formula  system  theory  remark  harmonic wavenumber (intensity-weighted mean) [cm-1]
SiO2(101) (α-cristobalite, 4.9 single silanols/nm²)  band of the symmetric C-H stretch of CH3 bonded to Si (3 modes per cell) at the reacting site before the step O-SiMe3* + Si2Cl6 → O-Si(SiCl3)Cl2* + SiMe3Cl (earlier: SiMe3(NMe2) binds at O-H and loses NMe2 as HNMe2; SiCl3 = trichlorosilyl), cell covering 1.6 square nanometres  PBEsol  such values missed their lab check in r2SCAN+rVV10  2945